BaBrLuTe2 (space group P4/mmm, No. 123)
functional: PBEsol
Θ_D (elastic): 186.0 K